DFT results

* trigonal BaSi2, at 6 GPa: r2SCAN (V − V0)/V0 -8.983 %
* Ta2CoAl3 (R-3m), at 7.5 GPa: r2SCAN (V − V0)/V0 -3.653 %